First-principles data

orthorhombic AgCu2PS4 (Pmn21, #31), absolute temperature 300 K / r2SCAN / median free path (heat carriers) 68 nm / median speed (heat carriers) 2.1 km/s / median lifetime (heat carriers) 23 ps
orthorhombic Ba2YInO5 (Cmc21, #36), absolute temperature 300 K / r2SCAN / lattice thermal conductivity 2.5 W/(m K) / isotopically pure lattice thermal conductivity 2.5 W/(m K) / lattice thermal conductivity in 100 nm grains 2.0 W/(m K) / lattice thermal diffusivity 1.1 mm²/s / isochoric heat capacity 2.14 MJ/(m³ K) / heat capacity weighted anharmonic linewidth percent of frequency 3.4
orthorhombic MgSn2O3 (Pnma, #62) / HSE06 + SOC / undoped conductivity over relaxation time (a, 900 K) 0.00025 ×10¹⁸ per Ω m s / undoped conductivity over relaxation time (b, 900 K) 0.00024 ×10¹⁸ per Ω m s / undoped conductivity over relaxation time (c, 900 K) 0.00055 ×10¹⁸ per Ω m s
cubic PtIn6Ga2O8 (Fm-3m, #225) / r2SCAN / mean static permittivity 14.4 / mean polar phonon 58 meV / mean phonon 35 meV
monoclinic LaGaSe2 (Cm, #8), absolute temperature 600 K / r2SCAN+rVV10 / lattice thermal conductivity within one 100 nm grain (a) 0.93 W/(m K) / lattice thermal conductivity within one 100 nm grain (b) 1.1 W/(m K) / lattice thermal conductivity within one 100 nm grain (c) 1.0 W/(m K)
Pb7SnTe8 (Fm-3m) / r2SCAN / mean polar phonon 14 meV / mean phonon 9 meV
orthorhombic NaYTiO4 (Pbcm, #57), n-type carriers / r2SCAN + SOC / Seebeck coefficient at 600 K (doping 1e+18 per cm³) -632 μV/K / Seebeck coefficient at 600 K (doping 1e+19 per cm³) -434 μV/K / Seebeck coefficient at 600 K (doping 1e+20 per cm³) -236 μV/K / Seebeck coefficient at 600 K (doping 1e+21 per cm³) -60 μV/K
orthorhombic KNaSe (Pnma, #62), hole-type charge carriers / HSE06 + SOC / Seebeck coefficient at 900 K (doping 1e+18 per cm³) 756 μV/K / Seebeck coefficient at 900 K (doping 1e+19 per cm³) 557 μV/K / Seebeck coefficient at 900 K (doping 1e+20 per cm³) 360 μV/K / Seebeck coefficient at 900 K (doping 1e+21 per cm³) 172 μV/K
tetragonal In2SbP (I-42d, #122) / r2SCAN + SOC (remark: The undoped crystal's own electrons and holes change the coefficient by 10 μV/K or more up to 10¹⁸ per cm³ at 600 K and up to 10¹⁹ at 900 K, and the second set's often at heavier doping and lower temperature too. Those values, of which some even have their sign reversed, hang on the gap, and on giving electrons and holes the same relaxation time. r2SCAN usually makes a gap too narrow. HSE06 gives these bands a gap of 0.69 eV) / undoped Seebeck coefficient with scattering by density of states (300 K) -656 μV/K / undoped Seebeck coefficient with scattering by density of states (600 K) -312 μV/K / undoped Seebeck coefficient with scattering by density of states (900 K) -200 μV/K
SnGeO3 (R-3) / HSE06 / electronic permittivity 4.26 / refractive index 2.06 / birefringence 0.059 / reflectance below the gap 0.120 / electronic polarisability 9.07 Å³ per formula unit
orthorhombic Zr2Se (Pnnm, #58), absolute temperature 300 K / r2SCAN (remark: metallic, and in good metals electrons carry most of the heat; the lattice part leaves out scattering by electrons, so may be too high) / lattice thermal conductivity (a) 4.2 W/(m K) / lattice thermal conductivity (b) 4.0 W/(m K) / lattice thermal conductivity (c) 9.1 W/(m K)
orthorhombic Ba2YCr3O7 (Pmmm, #47) / r2SCAN+U / isochoric specific heat at 298 K 0.421 J/(g K)